We ran rVV10 on Br substituting for Se (site 6 of 9) in triclinic Sn3Ti2SSe9 (P1, no. 1) (sublattice concentration 1/18) and found that its a-axis length is 3.783 angstrom, its unit cell dimension b is 7.141 angstrom, its c is 14.74 angstrom, its avg. dopant–NN distance (3 neighbors) is 3.001 angstrom and its atomic volume change ΔΩ/Ω_0 is 1.565 %.
When rhombohedral Mn3Ag4Te8 (R-3m, no. 166) is calculated with r²SCAN, the a-axis length is 8.175 angstrom and the c is 21.06 angstrom.
We ran r²SCAN on Bi substituting for Ga in rock-salt GaN (Fm-3m, no. 225) (sublattice concentration 1/27) and found that its a-axis length is 4.264 angstrom, its avg. dopant–NN distance (6 neighbors) is 2.295 angstrom and its atomic volume change ΔΩ/Ω_0 is 3.396 %.
When Ge substituting for Ga in hexagonal Ga3Ru2La (P6/mmm, no. 191) (sublattice concentration 1/18) is calculated with r²SCAN, the a-axis length is 5.523 angstrom, the c is 4.057 angstrom, the avg. dopant–NN distance (8 neighbors) is 2.665 angstrom and the atomic volume change ΔΩ/Ω_0 is 0.056 %.
When P substituting for N (site 1 of 4) in tetragonal NbHfCN (P4mm, no. 99) (doped with 25% phosphorus) is calculated with r²SCAN, the a-axis length is 3.201 angstrom, the c is 19.51 angstrom, the avg. dopant–NN distance (6 neighbors) is 2.658 angstrom and the atomic volume change ΔΩ/Ω_0 is 8.497 %.
We ran r²SCAN on tetragonal Ga4Au3Ba2Ge (P-4m2, no. 115) and found that its a-axis length is 4.649 angstrom and its c is 10.54 angstrom.
We ran r²SCAN on Ta substituting for Zr in hexagonal Zr2Hf3Ge3 (P63/mcm, no. 193) (sublattice concentration 1/8) and found that its a-axis length is 7.987 angstrom, its c is 5.544 angstrom, its avg. dopant–NN distance (8 neighbors) is 2.790 angstrom and its atomic volume change ΔΩ/Ω_0 is -0.863 %.
We ran HSE06 on monoclinic VTa2O6 (C2/m, no. 12) and found that its a-axis length is 9.880 angstrom, its unit cell dimension b is 3.744 angstrom, its c is 6.824 angstrom, its density is 7.471 g/cm³, its mean distance to the closest neighbouring atom is 1.891 angstrom and its β (conventional cell) is 116.4 degrees.
We ran r²SCAN on Sn substituting for Ge in FeAlGe (I4mm) (1 in 9) and found that its a-axis length is 3.179 angstrom, its c is 7.879 angstrom, its avg. dopant–NN distance (10 neighbors) is 2.667 angstrom and its atomic volume change ΔΩ/Ω_0 is 2.232 %.
When Na2BeGeAs2 (P3m1) is calculated with r²SCAN, the a-axis length is 3.791 angstrom and the c is 10.26 angstrom.
When V substituting for Si in ZrSiO4 (I41/amd) (1 in 8) is calculated with r²SCAN, the a-axis length is 6.644 angstrom, the c is 6.027 angstrom, the avg. dopant–NN distance (4 neighbors) is 1.756 angstrom and the atomic volume change ΔΩ/Ω_0 is 1.274 %.
We ran r²SCAN on orthorhombic Ga3AsSb2 (Pmm2, no. 25) and found that its a-axis length is 4.233 angstrom, its unit cell dimension b is 12.70 angstrom and its c is 5.960 angstrom.
When Ni substituting for Co in cubic Co4RhTa (F-43m, no. 216) (sublattice concentration 1/16) is calculated with r²SCAN, the a-axis length is 6.654 angstrom, the avg. dopant–NN distance (6 neighbors) is 2.372 angstrom and the atomic volume change ΔΩ/Ω_0 is -0.204 %.
When Mn substituting for Re in rhombohedral AgReF6 (R-3, no. 148) (sublattice concentration 1/4) is calculated with r²SCAN, the a-axis length is 5.201 angstrom, the c is 15.04 angstrom, the avg. dopant–NN distance (6 neighbors) is 1.824 angstrom and the atomic volume change ΔΩ/Ω_0 is -2.830 %.
We ran r²SCAN on Ga substituting for Pd in CoPdO2 delafossite (sublattice concentration 1/7) and found that its a-axis length is 2.816 angstrom, its c is 17.85 angstrom, its avg. dopant–NN distance (2 neighbors) is 2.006 angstrom and its atomic volume change ΔΩ/Ω_0 is -0.123 %.
We ran r²SCAN on orthorhombic CuCoZrSi2 (F222, no. 22) and found that its a-axis length is 5.255 angstrom, its unit cell dimension b is 5.256 angstrom, its c is 9.965 angstrom, its density is 6.513 g/cm³, its mean distance to the closest neighbouring atom is 2.402 angstrom and its mean interatomic distance between cobalt and its 8 nearest neighbouring atoms is 2.456 angstrom.
When triclinic Mo8Ti2Ge3Si3 (P1, no. 1) is calculated with r²SCAN, the a-axis length is 4.918 angstrom, the unit cell dimension b is 7.325 angstrom and the c is 7.340 angstrom.
When I substituting for Te (site 2 of 3) in trigonal Pd2PtTe6 (P-3m1, no. 164) (sublattice concentration 1/24) is calculated with r²SCAN, the a-axis length is 4.066 angstrom, the c is 16.06 angstrom, the avg. dopant–NN distance (3 neighbors) is 2.863 angstrom and the atomic volume change ΔΩ/Ω_0 is 1.351 %.
We ran r²SCAN on Zn substituting for Ge (9-fold site) in orthorhombic Y5Ge3 (Fmmm, no. 69) (sublattice concentration 1/12) and found that its a-axis length is 10.93 angstrom, its unit cell dimension b is 11.09 angstrom, its c is 13.29 angstrom, its avg. dopant–NN distance (9 neighbors) is 2.998 angstrom and its atomic volume change ΔΩ/Ω_0 is -0.044 %.
We ran r²SCAN on tetragonal Pd9ZrCa2 (P4/mmm, no. 123) and found that its a-axis length is 4.051 angstrom and its c is 12.24 angstrom.
When trigonal WTi2 (P-3m1, no. 164) is calculated with r²SCAN, the a-axis length is 4.484 angstrom and the c is 2.807 angstrom.
When CoCu2Al8 (C2/m) is calculated with r²SCAN, the a-axis length is 16.48 angstrom, the unit cell dimension b is 4.113 angstrom, the c is 4.995 angstrom, the density is 4.115 g/cm³, the mean distance to the closest neighbouring atom is 2.439 angstrom and the β (conventional cell) is 106.7 degrees.
We ran r²SCAN on tetragonal ZnNi4Y2As3 (P-4m2, no. 115) and found that its a-axis length is 3.997 angstrom and its c is 9.730 angstrom.
We ran r²SCAN on La substituting for Y in tetragonal In2ZnY (P4/mmm, no. 123) (sublattice concentration 1/8) and found that its a-axis length is 4.489 angstrom, its c is 4.517 angstrom, its avg. dopant–NN distance (12 neighbors) is 3.238 angstrom and its atomic volume change ΔΩ/Ω_0 is 1.618 %.